Computed values

Crystal  Symmetry  Functional  Energy of formation [eV/atom]
ThBr2Cl2  C2/m, monoclinic  r2SCAN+D4  -2.25
Be2Li2SbAs  P3m1, trigonal  r2SCAN  -0.41
LiTi2In2  I4/mmm  PBE  -0.16
SnCs4SiP4  P-42m, tetragonal  r2SCAN+rVV10  -0.51
Lu2CaPo4  Imma, orthorhombic  r2SCAN+rVV10  -1.31
Zr5Li8S14  C2/m, monoclinic  r2SCAN  -1.72
BaBiI  P4/nmm  r2SCAN+rVV10  -1.50
Hg2(OH)Cl  Cm  r2SCAN  -0.67
Pt2PaCaP2  P-3m1, trigonal  PBEsol  -1.17
Tl2AcSr  Fm-3m, cubic  PBE  -0.40
SrSb2O2S2  C2/m  r2SCAN+rVV10  -1.41
PdCuZn  Cmcm  r2SCAN  -0.34